Simulation summary

crystal, case, theory, remark, result
clean p(2×2)-reconstructed Ge(100) surface with asymmetric (buckled) dimers after uptake of 9.4 Br atoms/nm², "reaction 1/2 Br2(g) → Br(surface), 1.28 nm² cell", HSE06//r2SCAN+rVV10, "r2SCAN+rVV10 missed its lab check on metals; a rebuilt layer, which a real surface needn't reach", mean energy of reaction for building up this coverage from zero -1.33 eV; average reaction energy from 7.8 per nm² to this coverage -0.78 eV
"initially bare Mo(110), after adsorbing 10.7 F per nm²", "reaction F(g) → F(surface), 0.84 nm² cell", RPBE//r2SCAN+rVV10, r2SCAN+rVV10 missed its lab check, mean energy of reaction for building up this coverage from zero -4.62 eV
"Cl-substituted α-Al₂O₃(0001) (initially bare, 5.1 O replaced per nm², 2 Cl per replaced O)", "reaction O(surface) + 2 HCl(g) → 2 Cl(surface) + H2O(g), 1.37 nm² cell", RPA@PBEsol//r2SCAN+rVV10, "not checked against measurements; a rebuilt layer, which a real surface needn't reach", mean energy of reaction for building up this coverage from zero -0.73 eV
Cl-saturated Si(111) (one Cl bonded to each top Si atom) after 6.9 Cl per nm² has been adsorbed, "reaction Cl(g) → Cl(surface), 1.15 nm² cell", HSE06//r2SCAN+rVV10, "r2SCAN+rVV10 missed its lab check on metals; a rebuilt layer, which a real surface needn't reach", mean energy of reaction for building up this coverage from zero -2.37 eV